[GGA-PBEsol] cubic intermetallic HoGa2 (Fd-3m): magnetic moment per atom = 1.2 μB/atom